DFT results

Task: estimate the r2SCAN result for a periodically ordered alloy containing 1 Si_Ge per 8 Ge lattice sites in Ge in Fd-3m, #227 (P-43m Ge$_{7}$Si cell, zero net charge, (111)[11-2] shear deformation with all other strains free to relax).
Answer: length of the most stretched Ge–Ge bond at 0% shear strain 2.454 Å, length of the most stretched Ge–Ge bond at 1.4% shear strain 2.458 Å, length of the most stretched Ge–Ge bond at 3.5% shear strain 2.465 Å, length of the most stretched Ge–Ge bond at 7% shear strain 2.474 Å, length of the most stretched Ge–Ge bond at 10.5% shear strain 2.483 Å and length of the most stretched Ge–Ge bond at 14% shear strain 2.492 Å